DFT results

tetragonal SrWO4(001)/TiO2(112) (I4_1/amd) heterointerface; r2SCAN+rVV10 with HSE06 band edges; VBO (SrWO4 − TiO2): -0.826 eV; CBO (SrWO4 − TiO2): 1.53 eV
α-CaF2(110)/monoclinic BiO2(100) heterointerface, coincidence cell 3; r2SCAN+rVV10 with HSE06 band edges; VBO (CaF2 − BiO2): -2.42 eV; CBO (CaF2 − BiO2): 4.77 eV
cubic ZnTe(110)/trigonal CaMg2N2(0001) heterointerface; r2SCAN+rVV10 with HSE06 band edges; VBO (ZnTe − CaMg2N2): -0.299 eV; CBO (ZnTe − CaMg2N2): -1.57 eV
Fm-3m Rb2TeCl6(110) on Fd-3m Lu2Ti2O7(110); r2SCAN+rVV10 with HSE06 band edges; VBO (Rb2TeCl6 − Lu2Ti2O7): 0.522 eV; CBO (Rb2TeCl6 − Lu2Ti2O7): -0.674 eV
P42/nmc ZrO2(001) on P42/nmc HfO2(001), fit 2; r2SCAN+rVV10 with HSE06 band edges; VBO (ZrO2 − HfO2): 0.0542 eV; CBO (ZrO2 − HfO2): -0.558 eV
Fm-3m SrCl2(110) on P61 In2Se3(10-10); r2SCAN+rVV10 with HSE06 band edges; VBO (SrCl2 − In2Se3): -1.85 eV; CBO (SrCl2 − In2Se3): 2.93 eV
P-3m1 MgI2(0001) on R-3m RbHoSe2(11-20), fit 2; r2SCAN+rVV10 with HSE06 band edges (remark: 4f levels left out); VBO (MgI2 − RbHoSe2): -1.74 eV; CBO (MgI2 − RbHoSe2): -0.166 eV
F-43m InAs(110) on Pnma SnSe(100); r2SCAN+rVV10 with HSE06 band edges; VBO (InAs − SnSe): 0.322 eV; CBO (InAs − SnSe): -0.370 eV
cubic CaTe(100)/half-Heusler YNiSb(100) heterointerface; r2SCAN+rVV10 with HSE06 band edges; VBO (CaTe − YNiSb): -1.47 eV; CBO (CaTe − YNiSb): 0.149 eV
cubic ZnTe(110)/cubic GaN(110) heterointerface; r2SCAN+rVV10 with HSE06 band edges; VBO (ZnTe − GaN): 1.34 eV; CBO (ZnTe − GaN): 0.374 eV
orthorhombic Sr3P4(100)/hexagonal WSe2(0001) heterointerface; r2SCAN+rVV10 with HSE06 band edges; VBO (Sr3P4 − WSe2): 0.291 eV; CBO (Sr3P4 − WSe2): 0.376 eV
cubic NaF(100)/tetragonal CuAlS2(101) heterointerface; r2SCAN+rVV10 with HSE06 band edges; VBO (NaF − CuAlS2): -4.30 eV; CBO (NaF − CuAlS2): 1.41 eV
cubic LiBr(100)/tetragonal CaMoO4(101) heterointerface, coincidence cell 3; r2SCAN+rVV10 with HSE06 band edges; VBO (LiBr − CaMoO4): 0.589 eV; CBO (LiBr − CaMoO4): 1.90 eV
orthorhombic LaInO3(100)/cubic PbTe(110) heterointerface; r2SCAN+rVV10 with HSE06 band edges; VBO (LaInO3 − PbTe): -2.57 eV; CBO (LaInO3 − PbTe): 1.40 eV
hexagonal BN(0001)/hexagonal CuI(0001)A heterointerface; r2SCAN+rVV10 with HSE06 band edges; VBO (BN − CuI): -1.40 eV; CBO (BN − CuI): 1.52 eV
cubic LiCl(100)/chalcopyrite CaGeN2(001) heterointerface, coincidence cell 2; r2SCAN+rVV10 with HSE06 band edges; VBO (LiCl − CaGeN2): -2.33 eV; CBO (LiCl − CaGeN2): 1.55 eV
P63/mmc BN(0001) on R-3m RbNdS2(0001); r2SCAN+rVV10 with HSE06 band edges (remark: 4f levels left out); VBO (BN − RbNdS2): -3.55 eV; CBO (BN − RbNdS2): -1.11 eV
cubic SrCl2(111)/orthorhombic PdSe2(001) heterointerface; r2SCAN+rVV10 with HSE06 band edges; VBO (SrCl2 − PdSe2): -2.99 eV
rhombohedral Ga2O3(01-12)/cubic Cu3NbS4(110) heterointerface; r2SCAN+rVV10 with HSE06 band edges; VBO (Ga2O3 − Cu3NbS4): -2.37 eV; CBO (Ga2O3 − Cu3NbS4): -0.313 eV
hexagonal PbI2(0001) [4H polytype]/orthorhombic Sb2S3(100) heterointerface; r2SCAN+rVV10 with HSE06 band edges; VBO (PbI2 − Sb2S3): -0.738 eV; CBO (PbI2 − Sb2S3): -0.324 eV
cubic MgS(100)/monoclinic Zn2V2O7(110) heterointerface; r2SCAN+rVV10 with HSE06 band edges; VBO (MgS − Zn2V2O7): 2.02 eV; CBO (MgS − Zn2V2O7): 2.40 eV
cubic SrCl2(110)/cubic Ge(110) heterointerface; r2SCAN+rVV10 with HSE06 band edges; VBO (SrCl2 − Ge): -3.71 eV; CBO (SrCl2 − Ge): 2.27 eV
cubic BaSe(100)/cubic SiC2N4(100) heterointerface; r2SCAN+rVV10 with HSE06 band edges; VBO (BaSe − SiC2N4): 1.18 eV; CBO (BaSe − SiC2N4): -1.72 eV
Fm-3m CeO2(110) on F-43m GaP(110); r2SCAN+rVV10 with HSE06 band edges; VBO (CeO2 − GaP): -2.58 eV; CBO (CeO2 − GaP): -1.32 eV